| compound | system | method | remark | surface stress along the 7.33 Å cell edge (tensile positive) [N/m] | transverse surface stress (90° to the 7.33 Å cell axis, tensile > 0) [N/m] | magnitude of the surface shear stress along the 7.33 Å cell edge [N/m] |
|---|---|---|---|---|---|---|
| M-phase (P21/c) ZrO2 (111) film with 3 layers of metal ions and vacuum on both sides | with 4 × (O replaced by 2 F) on each face per 49 Å² cell | r²SCAN+rVV10 | not checked against measurements | -0.82 | 0.36 | 1.18 |